Computed values

compound & space group & case & method & average nearest-neighbor outward relaxation at the defect site [Å] & largest atomic shift in the host crystal [Å] \\
\hline
monoclinic KFeSSe & P2 & neutral vacant K site ($\mathrm{Va_{K}}$) (site 1 of 2), cell size N$_{atoms}$ = 48 & r²SCAN & 0.059 & 0.231 \\